| Crystal | Space group | Functional | Result |
|---|---|---|---|
| SbAsO4 | P2_1/m | r²SCAN+rVV10 | E_f -1.41 eV atom⁻¹ |
| RbAu(IO3)4 | C2 | r2SCAN | static dielectric constant κ 8.4 |